monolayer NbOBr₂ (NbOI₂ type), at -1% biaxial strain, relaxed from a polar start | DFT (r2SCAN) (remark: the same calculation in r2SCAN+rVV10 missed its lab check) | polar displacement of the metals along the metal-oxygen chain axis: 0.090 Å
monolayer HfOCl₂ (NbOI₂ type), relaxed from a polar start | DFT (r2SCAN) (remark: the same calculation in r2SCAN+rVV10 missed its lab check; it has no polar well) | polar displacement of the metals along the metal-oxygen chain axis: 0.000 Å
an NbOI2-type monolayer of NbOClI (Cl and I on alternate bridges, with the metals paired across Cl), relaxed from a polar start | DFT (PBEsol) (remark: the same calculation in r2SCAN+rVV10 missed its lab check) | polar displacement of the metals along the metal-oxygen chain axis: 0.073 Å
monolayer NbOI₂ in the NbOI₂-type structure, at +4% strain along the halogen-bridged axis with the other axis held, relaxed from a polar start | DFT (PBEsol) (remark: the same calculation in r2SCAN+rVV10 missed its lab check; it has no polar well) | polar displacement of the metals along the metal-oxygen chain axis: 0.024 Å